When Th<sub>2</sub>TaReN<sub>6</sub> (P2<sub>1</sub>/c) is calculated with r2SCAN, the formation energy per atom is -1.36 eV/atom.
When Cu<sub>2</sub>MgO<sub>4</sub> (Fd-3m) (compare: mixture) is calculated with PBEsol against the same mixture, the PBEsol energy relative to the mixture of competing phases is 118 meV atom⁻¹.